{"compound": "Ti2TaNbSi8", "space_group": "Cm", "method": "revPBE", "density of states within about 0.4 eV of the Fermi level [states/eV per atom]": 0.400}
{"compound": "BaMnPbAs", "space_group": "Imm2", "method": "PBE", "density of states at the Fermi level [states/eV per atom]": 0.525, "largest spin moment on one atom [μB]": 3.574}
{"compound": "RhAl3", "space_group": "P4/mmm", "method": "PBE", "remark": "doubtful", "mean Fermi velocity [10⁵ m/s]": 7.208}
{"compound": "TaMoN2", "space_group": "P-6", "system": "+3% uniaxial strain along [11-20]", "method": "PBEsol", "volume [Å³/atom]": 11}
{"compound": "LuNbO4", "space_group": "P-4m2", "method": "HSE06", "calculated band gap [eV]": 3.1}
{"compound": "rock-salt MoN", "method": "PW91", "density of states within about 0.2 eV of the Fermi level [states/eV per atom]": 0.871, "mean Fermi velocity [10⁵ m/s]": 5.817}
{"compound": "NbWMo2S8", "space_group": "Imm2", "system": "+0.5% biaxial strain in the (010) plane", "method": "r²SCAN+SOC", "density of states within about 0.4 eV of the Fermi level [states/eV per atom]": 0.207}
{"compound": "InP3O9", "space_group": "Cc", "system": "-0.8% biaxial strain in the (001) plane", "method": "PBE", "energy relative to the unstrained cell [meV/atom]": 0.798, "mean in-plane stress, positive in tension [GPa]": -0.926}